DFT results

Sn_P in zinc-blende AlP (F-43m, cubic) (net charge: +1, number of unpaired electrons: 2) was studied in DFT-r2SCAN (remark: rough, as its electronic state depends on the k-points), where its Sn displacement from the ideal lattice site equals 0.10 angstrom.